{"formula": "YIn2Sn", "sg": "P4/mmm", "xc": "r2SCAN", "unscreened plasma energy of free electrons [eV]": 6.77, "least unscreened plasma energy over polarisations [eV]": 6.66, "lowest plasmon [eV]": 12.72, "plasmonic quality −ε1/ε2 at 633 nm": 0.49, "sunlight absorbed by an opaque piece [%]": 26, "daylight through a 10 nm film [%]": 17}
{"formula": "TiCoPdGa", "sg": "F-43m", "xc": "r2SCAN", "unscreened plasma energy of free electrons [eV]": 3.10, "lowest plasmon [eV]": 14.81, "sunlight absorbed by an opaque piece [%]": 50, "daylight through a 10 nm film [%]": 21, "mean interband ε2 from 800 to 2500 nm": 24}
{"formula": "Y2Pd3AgSn4", "sg": "P-4m2", "xc": "r2SCAN", "unscreened plasma energy of free electrons [eV]": 5.03, "least unscreened plasma energy over polarisations [eV]": 4.71, "lowest plasmon [eV]": 13.09, "plasmonic quality −ε1/ε2 at 633 nm": 0.38, "sunlight absorbed by an opaque piece [%]": 41, "daylight through a 10 nm film [%]": 35}
{"formula": "TaNi4Al3", "sg": "R-3m", "xc": "r2SCAN", "unscreened plasma energy of free electrons [eV]": 3.66, "sunlight absorbed by an opaque piece [%]": 46, "daylight through a 10 nm film [%]": 28, "mean interband ε2 from 800 to 2500 nm": 28}